Simulation summary

multilayer Ti3C2 MXene | r²SCAN | density of states within about 0.2 eV of the Fermi level 0.323 states/eV per atom
hcp Cu | RPBE | density of states within about 0.2 eV of the Fermi level 0.320 states/eV per atom | mean Fermi velocity 9.602 10⁵ m/s
CuCo3WTa (R3m, no. 160), under biaxial strain of +1% in the (0001) plane | GGA-PBE | density of states within about 0.2 eV of the Fermi level 1.280 states/eV per atom | energy relative to the unstrained cell 3.671 meV/atom | mean in-plane stress, positive in tension 4.675 GPa
AlSb2BiTe5 (P3m1, no. 156) | LDA (remark: doubtful) | density of states within about 0.2 eV of the Fermi level 0.206 states/eV per atom